First-principles data

Ir_4 on low-temperature (α) cristobalite SiO2(101), 4.9 Cl·nm⁻², most stable configuration found, no reaction with the surface by r2SCAN+rVV10 (remark: this method missed its lab check; a much lower form may have been missed; rests on an intact structure that is metastable against reacting with the surface; the heaped form may be barely stable, or a saddle) -> cluster binding energy per atom vs. separated adatoms on the surface (positive = bound) 2.13 eV, detachment energy of one atom to an isolated adatom 3.42 eV, E_f/atom, referenced to the bulk metal 3.85 eV, average binding energy per atom of the supported cluster, free-atom reference (positive = bound) 3.73 eV, energy cost of dividing into two surface-bound clusters with 2 and 2 atoms 4.00 eV
third transition state of OH⁻ attack on the silicon nitride model cluster Si(NHSiH3)3-NH2 in aqueous solution (Si–N cleavage pathway), 3 further explicit waters, etchant at 1 mol/L, associative path; at this point: Si-N breaks and H transfer by B3LYP-D4/C-PCM -> distance between the central Si and the leaving N 2.217 Å, imaginary-mode frequency νi (magnitude) 453 cm^-1
a-Ta2O5 (4.7 OH/nm²), MoO2Cl2 adsorbed on a full inhibitor layer of acetic acid (bound by AcOH + OH* → C2H3O2* + H2O; 3.9 per nm²), 1.27 nm² surface unit cell by transition-state theory on r2SCAN+rVV10 (remark: not checked against measurements; one patch of a glass that a learned potential made; the slab has a lower form; with estimated vibrations) -> activation energy for molecular desorption from the Arrhenius equation at 400 °C 1.35 eV, base-10 logarithm of the Arrhenius A factor for non-dissociative desorption in s⁻¹ at 400 °C 18.8, decadic logarithm of the molecular desorption rate constant in s⁻¹ at 250 °C 5.8, decadic logarithm of the molecular desorption rate constant in s⁻¹ at 400 °C 8.7, decadic logarithm of the molecular desorption rate constant in s⁻¹ at 550 °C 10.6
the reaction C2H5* → CH3CH* + H* on Mo/N-terminated β-Mo2N(001) by rev-vdW-DF2 (remark: this method missed its lab check) -> activation energy (Ea) relative to the adsorbed reactant state 0.58 eV
amorphous InGaZnO4, O atom (bonded to 2 In and 1 Ga; 4.00 Å from the defect) at an O vacancy (charge +2; the missing O was bonded to 2 In and 1 Zn; nearest metals In at 2.2 Å, Ga at 2.4 Å, Zn at 2.7 Å, Ga at 3.0 Å and In at 3.0 Å) by HSE06 on r2SCAN geometries (remark: such values missed their lab check; a learned potential made the glass) -> C_Q(¹⁷O) 5.48 MHz
amorphous mixed oxide of indium, gallium and zinc in the atomic proportions 1:3:6, O atom (neighbours Zn at 1.82 Å (which has 4 O), Ga at 1.82 Å (4 O), Zn at 1.94 Å (4 O); 3.88 Å from the defect) at an O vacancy holding one H (charge -1; as H on metal; the missing O was bonded to 1 In, 2 Ga and 1 Zn; nearest metals Ga at 1.7 Å, Ga at 1.7 Å, Zn at 1.9 Å, In at 2.6 Å and Ga at 3.2 Å) by HSE06 ΔSCF on r2SCAN geometries (remark: not checked against measurements; a learned potential made the glass; metals trap two of the electrons, and in HSE06 such forms are almost never as stable as charge +1; without the cell's charged background, about 0.2 eV higher per unit of positive charge) -> O 1s XPS binding energy shift vs. the mean over O atoms in the defect-free film -0.39 eV
monoclinic (P21/c) HfO2 with Ba on 3.12% of the cation sites and compensating vacancies on 1.56% of the O sites, clamped to the polar phase's (111) plane at -1% biaxial strain, in its own lowest orientation, one quasi-random Hf31BaO63 cell by DFT (PBEsol) (remark: not checked against measurements) -> tr(ε^S)/3 (static, relative) 22.3, εr,⊥ (static, clamped), long axis ~55° and twofold axis ~55° to the film's normal, normal within its acute angle 20.4, average high-frequency dielectric constant ε∞ 4.92, smallest principal value of εr^S (static) 16.3, middle eigenvalue of the static dielectric tensor at fixed strain 21.8, highest principal static relative permittivity at constant strain 28.8
TiCpCl3 adsorbed on Si-terminated C54-TiSi2(111) by optB88-vdW//rev-vdW-DF2 (remark: the same calculation in rev-vdW-DF2 missed its lab check on binding energies) -> harmonic Gibbs free energy of adsorption at 10 Pa and 200 °C 0.59 eV, harmonic Gibbs free energy of adsorption at 10 Pa and 300 °C 0.85 eV, harmonic Gibbs free energy of adsorption at 10 Pa and 400 °C 1.11 eV
Sn–O bond cleavage in Sn(CH3)(OH)2-OSn(OH)2CH3 (tin-oxo photoresist cluster model) by HF in aqueous solution, extra explicit waters: 3, etchant: 1 M, path: new group binds to the metal first by LC-ωPBE-D3(BJ)/SMD//B3LYP-D4 (remark: this method missed its lab check; no saddle was found, so a constrained structure stands in for it; includes the metal's uptake of water; the metal may hold too few waters; forms with a further bridge, which can be much lower, were left out) -> ΔG(TS4) vs. separated reactants (Sn–O cleavage, 25 °C) 0.1 kJ/mol
monoclinic Al9Ir2 [No. 14] by rev-vdW-DF2 (remark: not checked against measurements) -> Gibbs energy of formation, harmonic approximation, 200 °C -0.507 eV/atom, Gibbs energy of formation, harmonic approximation, 300 °C -0.505 eV/atom, Gibbs energy of formation, harmonic approximation, 400 °C -0.502 eV/atom
diamond-cubic germanium, Li substitutional, charge state -3, off-site Li (interstitial–vacancy-like), free-carrier scattering neglected, defect concentration 1×10²⁰ cm⁻³ by HSE06 (partly with r2SCAN force constants) + T-matrix and Boltzmann transport (remark: the same calculation in r2SCAN missed its lab check on dopants that give free carriers; rough, as its electronic state depends on the k-points; rough, as an atom is too loosely held to be harmonic) -> κ_lat at room temperature with the defects modeled as pure mass disorder 56.1 W m⁻¹ K⁻¹, κL (300 K, defect IFC perturbation only) 24.3 W m⁻¹ K⁻¹
bare Ru(0001), reaction [C4H9S]* + Hf(MeCp)2Me(OMe) → Me* + [C4H9S]Hf(MeCp)2(OMe) (Hf(MeCp)2Me(OMe) = methoxo(methyl)bis(methylcyclopentadienyl)hafnium) at a full inhibitor layer of butanethiol (bound by BuSH → C4H9S* + ½ H2; 5.7 per nm²), 1.57 nm² cell by optB88-vdW//r2SCAN+rVV10 (remark: not checked against measurements; an inhibitor lifts off the surface, over an unknown barrier; from a constrained structure, not a true saddle) -> ETS − E(separated reactants) 6.03 eV, transition-state energy relative to the adsorbed state 6.86 eV
TiO2 (anatase, 8 f.u.) with Bi on 1 of the Ti sites and 1 H in interstitial positions, lowest in energy of the arrangements tried, cell shape and volume relaxed, space group P1, parent anatase cell axes with a ≤ b by r2SCAN+rVV10 (remark: not checked against measurements; the cell is polar, so this may be a frozen ferroelectric's response; includes local shifts around the defects) -> ionic polarisation (point-charge model, formal valences) 7.2 μC cm⁻²
gaseous AsH2(OiPr), name: isopropoxyarsine by ωB97M-V without VV10//ωB97X-D3(BJ) (remark: not checked against measurements) -> mean static electronic polarisability 11.2 Å^3
tetragonal (P42/nmc) ZrO2 with Ge on 12.5% of the cation sites, with the dopants clustered on neighbouring sites, stress-free, Zr28Ge4O64 cell by r2SCAN+rVV10 (remark: not checked against measurements) -> average high-frequency dielectric constant ε∞ 4.99
isolated Cs⁰–Hf⁰ atom pair, classical trajectories on the repulsive branch of the lowest potential curve found, at the stated c.m. energy by scalar-relativistic CCSD(T) (remark: not checked against measurements; less sure, as one determinant describes the pair poorly) -> MTCS at 100 eV 6.05 Å², MTCS at 300 eV 3.80 Å²
gas-phase reaction MoF6 + cyclo[NHSiH2NHSiH2] → Mo(NHSiH2NHSiH2F)F5, second reactant: a molecular model of a silazane ring of two Si; surface modeled: silicon nitride by PW6B95-D3(BJ)//ωB97X-D3(BJ) (remark: not checked against measurements; a structure keeps a stray imaginary mode) -> enthalpic barrier at 298 K from infinitely separated reactants along the singlet reaction path -25.2 kJ/mol
loss of one H atom from adsorbed Rh(CH2CHCH2)3 to the Al/Rh-terminated RhAl(110) surface, leaving Rh(CH2CHCH2)2(CH2CHCH)* and H* by harmonic transition-state theory on optB88-vdW//rev-vdW-DF2 (remark: the same calculation in rev-vdW-DF2 missed its lab check on barriers; the barrier may be too low, as DFT didn't follow the whole path) -> log10(kf/s⁻¹) at 200 °C 7.6, log10(kf/s⁻¹) at 300 °C 8.5, log10(kf/s⁻¹) at 400 °C 9.2, base-10 logarithm of the per-site reverse rate constant in s⁻¹ at 300 °C and unit coverages -4.0, log10 γ at 300 °C, γ = reaction probability per gas-surface collision -2.0
GaN [P63mc], wurtzite structure, in shear on (10-10) along [0001], other stresses relaxed by r2SCAN meta-GGA -> bond distance r_Ga–N (bond with the largest elongation, shear strain 0%) 1.949 Å, bond distance r_Ga–N (bond with the largest elongation, shear strain 1.4%) 1.951 Å, bond distance r_Ga–N (bond with the largest elongation, shear strain 3.5%) 1.957 Å, bond distance r_Ga–N (bond with the largest elongation, shear strain 7%) 1.967 Å, bond distance r_Ga–N (bond with the largest elongation, shear strain 10.5%) 1.979 Å, bond distance r_Ga–N (bond with the largest elongation, shear strain 14%) 1.996 Å
vapor-phase oxidative addition (OA) step Pt(PF3)3 + Si2H6 → Pt(SiH3)2(PF3)3 by PW6B95-D3(BJ)//ωB97X-D3(BJ) (remark: the same calculation in ωB97M-V missed its lab check on activation energies) -> enthalpic barrier at 298 K from infinitely separated reactants along the singlet reaction path 9.6 kJ/mol
gas-phase dissociative ionization e⁻ + nOctSH → CH3CH2CH2CH2CH2CH2CH2CHSH + H⁺ + 2 e⁻, parent molecule: 1-octanethiol by CCSD(T)//ωB97X-D3(BJ) (remark: not checked against measurements) -> Eth (thermochemical, 0 K) 17.57 eV
amorphous TiO2 with 4.1 OH per nm², reaction O-H* + Ru(EtCp)2 → O-Ru(EtCp)* + EtCpH (Ru(EtCp)2 = bis(ethylcyclopentadienyl)ruthenium) at a full inhibitor layer of pyridine (bound by pyridine + H* → C5H6N*; 1.4 per nm²), less one molecule per cell,, 1.46 nm² cell, gas at 10 Pa by transition-state theory on r2SCAN+rVV10 (remark: not checked against measurements; one patch of a glass that a learned potential made; with estimated vibrations) -> kB T² d ln k/dT for the reaction from the adsorbed state at 250 °C 1.72 eV, log10 of the frequency factor for reaction of the adsorbed molecule in s⁻¹ at 250 °C 13.0, log10 of the first-order rate constant for reaction of the adsorbed species, in s⁻¹, at 250 °C -3.6, log10 of the backward rate constant (s⁻¹) at 250 °C 8.0, Arrhenius activation energy for product desorption into the gas phase at 250 °C 0.85 eV, log10 A (s⁻¹) for desorption of the gaseous product at 250 °C 18.3
Lu-substituted AlN in the layered hexagonal phase, kept flat, with Lu at 8.33% cation-site occupancy, stress-free, Al44Lu4N48 SQS supercell, one configuration by HSE06 on r2SCAN+rVV10 geometries (remark: this method missed its lab check) -> computed energy band gap (counting any defect levels) 4.22 eV
hydroxylated monoclinic ZrO2(-111) facet bearing 4.5 bridging OH groups per square nanometer, reaction O-H* + MoO2Cl2 → O-MoO2Cl* + HCl at a full inhibitor layer of acetylacetone (enol) (bound by Hacac + OH* → C5H7O2* + H2O; 3.0 per nm²), less one molecule per cell,, 1.33 nm² surface unit cell by optB88-vdW//r2SCAN+rVV10 (remark: not checked against measurements; from a constrained structure, not a true saddle; the reference layer relaxed to a lower form) -> ETS − E(separated reactants) -1.64 eV, inhibitor-induced shift in transition-state energy (inhibited minus uninhibited surface, each at its best site) 0.23 eV
alpha-aluminum oxide, defect pair of C incorporated on the Al sublattice and F incorporated on the O sublattice, charge +2, atom: F with 3 Al at 1.85 to 2.13 Å, part of the defect by HSE06 ΔSCF on r2SCAN geometries (remark: such values missed their lab check, which had only other elements) -> F 1s binding energy minus that of fluorine substituting for oxygen in charge state +1 -0.08 eV
polar orthorhombic (Pca21) ZrO2 with Y on 6.25% of the cation sites, Si on 3.12% of the cation sites and compensating vacancies on 1.56% of the O sites, stress-free, one quasi-random Zr29Y2SiO63 cell, uniform polarization reversal through the tetragonal structure by DFT-LDA (remark: the same calculation in r2SCAN+rVV10 missed its lab check; real films switch at far lower fields) -> Ec,int from the path's maximum slope, forward direction 15.3 MV/cm, intrinsic Ec from the steepest slope of the path (backward) 12.5 MV/cm
gaseous SiCl4(OH2) by PBE0-D3(BJ) -> shortest Si-Cl bond length (center to ligand) 2.013 Å, maximum centre–ligand Si–Cl bond distance 2.027 Å, r(Si-O) between the central atom and the ligand 3.610 Å, central Si atomic charge from intrinsic atomic orbitals 1.13 e, net atomic charge of the central silicon atom by Bader partitioning 2.96 e
amorphous mixed oxide of indium, gallium and zinc in the atomic proportions 2:1:2, In atom (bonded to 5 O; 3.61 Å from the defect) at an O vacancy holding one H (charge -1; as H on metal; the missing O was bonded to 1 In, 1 Ga and 1 Zn; nearest metals Ga at 1.9 Å, Zn at 1.9 Å, In at 2.2 Å, In at 3.5 Å and Ga at 3.5 Å) by r2SCAN meta-GGA (remark: not checked against measurements; a learned potential made the glass; it may ionize in a larger cell; metals trap two of the electrons, and in HSE06 such forms are almost never as stable as charge +1; without the cell's charged background, about 0.2 eV higher per unit of positive charge; with the core hole its sign may differ) -> In 1s binding energy shift in the initial-state approximation, relative to the In mean in the pristine film 0.34 eV, initial-state In 1s core-level shift (CLS) from the same atom's binding energy in the pristine structure -0.09 eV
MoF6 on Mo(111) by RPBE//rev-vdW-DF2 (remark: the same calculation in rev-vdW-DF2 missed its lab check on binding energies) -> harmonic Gibbs free energy of adsorption at 10 Pa and 200 °C -1.59 eV, harmonic Gibbs free energy of adsorption at 10 Pa and 300 °C -1.39 eV, harmonic Gibbs free energy of adsorption at 10 Pa and 400 °C -1.19 eV
tetragonal Sn3NiBa [No. 107], r2SCAN-relaxed structure by HSE06 hybrid DFT -> average Fermi velocity 8.10 ×10⁵ m/s
wurtzite Al0.67Sc0.33N(0001) film sandwiched between two Ta(111) electrodes under short-circuit boundary conditions, 8 cation planes thick, ordered alloy with zigzag chains of the rarer cation, bcc Ta strained to fit the film, single domain, planes counted from the interface that the polarization points away from by r2SCAN+rVV10 (remark: not checked against measurements; the electrode is strained by up to 5.3%; an electrode reconstructed; an interface reacted) -> layer-averaged cation Bader charge (cation layer 7) 2.21 e, layer-averaged cation Bader charge (cation layer 8) 1.72 e
gas-phase reaction Y(OtBu)3 + H2O → Y(OH)(OtBu)2 + tBuOH by ωB97M-V//PBE0-D3(BJ) (remark: not checked against measurements) -> enthalpy of reaction at 298 K 6.4 kJ/mol, free energy change ΔG for the reaction at 298 K, 1 bar -1 kJ/mol, free energy change ΔG for the reaction at 500 K, 1 bar -9 kJ/mol, free energy change ΔG for the reaction at 700 K, 1 bar -17 kJ/mol